Calculated properties

the aqueous cleavage of the Si-O bond of Si(CH3)3-OSi(OH)3 (a cluster model of a silylated oxide or low-k film) by F⁻, 3 further explicit waters, etchant at 1 mol/L, associative path
functional: ωB97M-V/SMD//B3LYP-D4
remark: this method missed its lab check
electronic energy of the reactant complex relative to the separated reactants: -67.3 kJ/mol
electronic energy of the first transition state relative to the separated reactants (Si-F forms): 1.7 kJ/mol
electronic energy of the intermediate relative to the separated reactants (adduct): -4.1 kJ/mol
electronic energy of the second transition state relative to the separated reactants (Si-O breaks): -0.3 kJ/mol
electronic energy of the product complex relative to the separated reactants: -18.4 kJ/mol

aqueous oxidation of the Si-H bond of Si(SiH3)3-H (a cluster model of silicon) by H2O2 with HCl, 1 mol dm⁻³ preassociated etchant, 3 further water molecules treated explicitly, oxidation in one elementary step
functional: ωB97M-V/SMD//B3LYP-D4
remark: this method missed its lab check
electronic energy of the reactant complex relative to the separated reactants: -23.6 kJ/mol
electronic energy of the product complex relative to the separated reactants: -448.2 kJ/mol

Ge–Ge bond cleavage in the SiGe cluster model GeH(SiH3)2-GeH3 by OH⁻ in aqueous solution, 3 more waters included explicitly, 1 mol dm⁻³ etchant, proceeds directly with no adduct
functional: ωB97M-V/SMD//B3LYP-D4
remark: this method missed its lab check
electronic energy of the reactant complex relative to the separated reactants: -24.0 kJ/mol
electronic energy of the first transition state relative to the separated reactants (Ge-O forms, Ge-Ge breaks and H transfer): 28.2 kJ/mol
electronic energy of the intermediate relative to the separated reactants (with the bond broken and a new group on the center): 22.8 kJ/mol
electronic energy of the second transition state relative to the separated reactants (H transfer): 72.3 kJ/mol
electronic energy of the product complex relative to the separated reactants: 1.0 kJ/mol

aqueous Si–Si hydrolysis of the silicon model cluster Si(SiH3)(OH)2–SiH3, direct mechanism in pure water, no adduct, 3 extra explicit H2O
functional: ωB97M-V/SMD//B3LYP-D4
remark: this method missed its lab check
electronic energy of the reactant complex relative to the separated reactants: -38.3 kJ/mol
electronic energy of the first transition state relative to the separated reactants (Si-O forms, Si-Si breaks and H transfer): 34.8 kJ/mol
electronic energy of the intermediate relative to the separated reactants (with the bond broken and a new group on the center): 29.2 kJ/mol
electronic energy of the second transition state relative to the separated reactants (H transfer): 38.3 kJ/mol
electronic energy of the product complex relative to the separated reactants: -141.0 kJ/mol

the aqueous cleavage of the Si-C bond of Si(OH)3-CH2SiH3 (a cluster model of SiC or SiCO) by OH⁻, 3 further explicit waters, etchant at 1 mol/L, associative path
functional: ωB97M-V/SMD//B3LYP-D4
remark: this method missed its lab check
electronic energy of the reactant complex relative to the separated reactants: -81.4 kJ/mol
electronic energy of the first transition state relative to the separated reactants (Si-O forms): -32.4 kJ/mol
electronic energy of the intermediate relative to the separated reactants (adduct): -57.4 kJ/mol
electronic energy of the second transition state relative to the separated reactants (Si-C breaks and H transfer): 19.4 kJ/mol
electronic energy of the product complex relative to the separated reactants: -157.7 kJ/mol

the aqueous cleavage of the Ge-O bond of GeCl2(OH)-OGeH3 (a cluster model of GeO2) by HF with H3O⁺, 3 further explicit waters, etchant at 1 mol/L, its parts already together, associative path
functional: ωB97M-V/SMD//B3LYP-D4
remark: this method missed its lab check
electronic energy of the reactant complex relative to the separated reactants: -41.7 kJ/mol
electronic energy of the first transition state relative to the separated reactants (Ge-F forms and H transfer): -32.0 kJ/mol
electronic energy of the first intermediate relative to the separated reactants (adduct): -57.1 kJ/mol
electronic energy of the second transition state relative to the separated reactants (H transfer): -47.0 kJ/mol
electronic energy of the second intermediate relative to the separated reactants (adduct): -60.5 kJ/mol
electronic energy of the product complex relative to the separated reactants: -58.1 kJ/mol

Al(OH)2(H2O)-SbH2 + H2O2 reaction in water (Al–Sb bond oxidation, cluster model of AlSb), explicit solvation by 3 extra waters, 1 molar etchant, oxidation in more than one elementary step
functional: ωB97M-V/SMD//B3LYP-D4
remark: this method missed its lab check; includes the metal's uptake of water; the metal may hold too few waters
electronic energy of the reactant complex relative to the separated reactants: -68.2 kJ/mol
electronic energy of the first transition state relative to the separated reactants (Al-O forms): -53.1 kJ/mol
electronic energy of the first intermediate relative to the separated reactants (with the bond whole and a new group other than water on the metal): -62.6 kJ/mol
electronic energy of the second transition state relative to the separated reactants (3 H transfers): -30.1 kJ/mol
electronic energy of the second intermediate relative to the separated reactants (with the bond whole and a new group other than water on the metal): -59.7 kJ/mol
electronic energy of the third transition state relative to the separated reactants (Sb-O forms, Al-Sb breaks, O-O breaks and H transfer): -24.5 kJ/mol

the aqueous cleavage of the Si-C bond of Si(OH)3-C(SiH3)3 (a cluster model of SiC or SiCO) by HF2⁻, 3 further explicit waters, etchant at 1 mol/L, associative path
functional: ωB97M-V/SMD//B3LYP-D4
remark: this method missed its lab check
electronic energy of the reactant complex relative to the separated reactants: -61.6 kJ/mol
electronic energy of the first transition state relative to the separated reactants (Si-F forms): -10.3 kJ/mol
electronic energy of the first intermediate relative to the separated reactants (adduct): -38.2 kJ/mol
electronic energy of the second transition state relative to the separated reactants (Si-C breaks): 19.2 kJ/mol
electronic energy of the second intermediate relative to the separated reactants (with the bond broken and a new group on the center): 8.1 kJ/mol
electronic energy of the third transition state relative to the separated reactants (3 H transfers): 17.7 kJ/mol